Si(100)-(2×1), with one OH and one H on each dimer, and every OH on the same side of the row, etch step (*Si)2(*SiH)Si(OH) + HBr(g) → (*Si)(*SiH)SiBr(OH) + *SiH (HBr breaking the Si-Si back bond), 1.18 nm² cell by r²SCAN+rVV10 -> length of the Si–Br bond formed in the reaction, in the product geometry 2.29 Å, length of the Si–H bond formed in the reaction, in the product geometry 1.49 Å